YbVO3 (#62), (001) slab, 5.2 Å film | HSE12 (remark: doubtful: the result may have an error that comes from the set-up or the analysis) | largest on-site spin moment 1.330 μB
KNaEuNbO5 (#129) | HSEsol | largest on-site spin moment 6.004 μB
WMo2Cr (#216) | r²SCAN-L (remark: doubtful) | largest on-site spin moment 0.419 μB
YNiO3 (#62), (100) slab, 8.2 Å film | r2SCAN meta-GGA | largest on-site spin moment 0.963 μB
Cs2MnBr6, thin film exposing the (111) face, about 12 Å thick (on the ordered crystal's own axes), with K for the outermost Cs | DFT-LDA | largest on-site spin moment 2.853 μB
MnAuO3 (#11), (100) slab, 17.8 Å film | GGA-PBEsol (remark: not the ground state) | largest on-site spin moment 3.171 μB
Sr3InCrO6 (#167) | GGA-PBEsol (remark: not the ground state) | largest on-site spin moment 2.434 μB
CsClF2 (#12), neutral interstitial chlorine, 32-atom cell | r2SCAN meta-GGA (remark: doubtful) | largest on-site spin moment 0.540 μB
perovskite InCrO3, (001) slab, 7.7 Å film | r2SCAN meta-GGA (remark: not the ground state) | largest on-site spin moment 2.534 μB
Ac2CoSnO6 (C2/m) | LDA+U (remark: not the ground state) | largest on-site spin moment 2.737 μB
KCrO2 (#194), (11-20) slab, 6.1 Å film | HSE06 hybrid DFT (remark: not the ground state) | largest on-site spin moment 2.616 μB
Hf2ZrTiSe8 (P2/m), V substituting for Hf, 1 in 6 | PBE0 | largest on-site spin moment 1.859 μB